Calculated properties

C (#227), substitutional S impurity, charge state +1, 1 unpaired electron | GGA-PBEsol (remark: from a small supercell, whose images affect the defect strongly) | d_S–C (3 nearest C) 1.68 Å | S–C distance (4th nearest C atom) 1.81 Å